DFT results

r²SCAN+rVV10 predicts that a freestanding (1̄01)-oriented monoclinic HfO₂ (P21/c) thin film with a thickness of 8 cation layers (35 Å² surface cell, 3 O swapped for NH on each of the top and bottom faces) (remark: not checked against measurements) has an average bond length d_avg in cation layer 1 from the surface (mean of both sides of the slab) of 2.125 Å, an average bond length d_avg in cation layer 2 from the surface (mean of both sides of the slab) of 2.143 Å, an average bond length d_avg in cation layer 3 from the surface (mean of both sides of the slab) of 2.142 Å and an average bond length d_avg in cation layer 4 from the surface (mean of both sides of the slab) of 2.126 Å.